aluminum selenide (Cc), at a temperature of 600 K
functional: r2SCAN
third- to second-order force ratio F$_3$/F$_2$ in percent at classical thermal displacements: 24
percentage contribution of four-phonon processes to the scattering of heat-carrying phonons: 19
coherences' conductivity κ$_C$ as a percentage of total lattice thermal conductivity: 6

β-indium monoselenide
functional: r²SCAN+rVV10
phonon free energy at 50 K: 23 meV/atom
phonon free energy at 100 K: 17 meV/atom
phonon free energy at 200 K: -9 meV/atom
phonon free energy at 298 K: -46 meV/atom
phonon free energy at 600 K: -204 meV/atom
phonon free energy at 1000 K: -473 meV/atom

ZnNiFeF$_6$ (P4$_2$nm)
functional: HSE06
ε$_∞$: 2.38
n: 1.54
refractive index anisotropy (Δn): 0.027
R (below E$_g$): 0.046
α$_e$: 7.87 Å³ per formula unit

La$_3$MoN$_5$ (I4/mcm), p-type carriers
functional: HSE06+SOC
Seebeck coefficient at 300 K and a carrier concentration of 1e+18 cm⁻³: 653 uV/K
Seebeck coefficient at 300 K and a carrier concentration of 1e+19 cm⁻³: 456 uV/K
Seebeck coefficient at 300 K and a carrier concentration of 1e+20 cm⁻³: 265 uV/K
Seebeck coefficient at 300 K and a carrier concentration of 1e+21 cm⁻³: 98 uV/K

Sr$_2$Mn$_2$OSe$_2$F$_2$ (I4/mmm)
functional: r²SCAN and HSE06
maximum polar LO phonon wavenumber: 500 cm⁻¹

gamma-manganese sulfide, at a temperature of 300 K
functional: r2SCAN
lattice thermal conductivity: 17 W m-1 K-1
k$_L$ (no isotope scattering): 17 W m-1 K-1
lattice thermal conductivity at a grain size of 100 nm: 7.2 W m-1 K-1
thermal diffusivity α (lattice only): 9.5 mm²/s
C$_V$ per unit volume: 1.76 MJ/(m³ K)
C$_v$-weighted anharmonic phonon linewidth as % of frequency: 1.9

chalcopyrite zinc tin nitride (I$\bar{4}$2d)
functional: r²SCAN+SOC
remark: The undoped crystal's own electrons and holes change the coefficient by 10 μV/K or more up to 10¹⁹ per cm³ at 600 K and up to 10²⁰ at 900 K, and the second set's often at heavier doping and lower temperature too. Those values, of which some even have their sign reversed, hang on the gap, and on giving electrons and holes the same relaxation time. r2SCAN usually makes a gap too narrow. HSE06 gives these bands a gap of 1.18 eV
S$_{undoped}$(300 K) with DOS scattering: -549 uV/K
S$_{undoped}$(600 K) with DOS scattering: -231 uV/K
S$_{undoped}$(900 K) with DOS scattering: -140 uV/K

CdI2-type zirconium ditelluride
functional: r²SCAN+rVV10
remark: without LO-TO splitting
maximum zone-center phonon frequency (no LO-TO splitting): 216 cm⁻¹

Ag$_6$SiO$_4$(SeO$_4$) (I4$_1$/amd), at a temperature of 300 K
functional: r2SCAN
third- to second-order force ratio F$_3$/F$_2$ in percent at classical thermal displacements: 18
percentage contribution of four-phonon processes to the scattering of heat-carrying phonons: 19
coherences' conductivity κ$_C$ as a percentage of total lattice thermal conductivity: 34

AuAl (Pnma), Al 2p3/2
functional: HSE06
Fermi-referenced E$_B$: 73.49 eV

barium metaniobate (C2/m), at a temperature of 600 K
functional: r2SCAN
median v$_g$ of heat-carrying phonons along the direction of lowest κ: 1.6 km s⁻¹
median phonon scattering time for heat-carrying modes in the direction of poorest heat conduction: 3.2 ps

tungsten oxytetrafluoride (I4)
functional: r²SCAN+rVV10
minimum W–O interatomic distance: 1.72 Å
minimum W–F interatomic distance: 1.85 Å